Calculated properties

Compound, Case, Method, Remark, ¹⁷O quadrupolar coupling constant C_Q [MHz], EFG asymmetry parameter η
amorphous InGaZnO4 with a low mass density of 4.75 g cm⁻³, "O atom (bonded to 2 In and 1 Ga; to 3 In and 1 Ga without the defect; 2.63 Å from the defect) at an O vacancy holding two H (charge 0; as two H on metals; the missing O was bonded to 2 In, 1 Ga and 1 Zn; nearest metals In at 2.0 Å, Ga at 2.3 Å, In at 2.5 Å, Zn at 2.5 Å and Zn at 3.4 Å)", r2SCAN, such values missed their lab check; a learned potential made the glass, 5.30, 0.39